Computed values

Within r2SCAN, Y6Si2AsS3 (space group C2/m, #12) is found to have an interband ε2 at 3 eV of 7.8 and an interband ε2 at 5 eV of 6.8.

Within r2SCAN, La2Ni4GaAs3 (space group P-4m2, #115) is found to have an interband ε2 at 0.5 eV of 48, an interband ε2 at 0.75 eV of 29, an interband ε2 at 1 eV of 19, an interband ε2 at 1.25 eV of 18, an interband ε2 at 1.5 eV of 16 and an interband ε2 at 2 eV of 14.

Within r2SCAN, HgTl (space group Pm-3m, #221) is found to have an interband ε2 at 3 eV of 19 and an interband ε2 at 5 eV of 4.2.

NbRuPt2 (space group P4/mmm) was studied in r2SCAN, where its interband ε2 at 3 eV equals 31 and its interband ε2 at 5 eV equals 9.0.